DFT results

Formula	System	Method	Wiberg bond order from Cr to the ligand's ring N	Lowest Wiberg bond order from Cr to water	Highest Wiberg bond order from Cr to water
aqueous species Cr(C$_{3}$H$_{4}$N$_{2}$)$_{2}$(H$_{2}$O)$_{4}$³⁺	octahedral, quartet, ligand bound by 2 ring N, protonated at ring N ×2; ligand, in any protonation state: pyrazole	ωB97M-V/SMD//B3LYP-D4 with no outer waters	0.45	0.31	0.36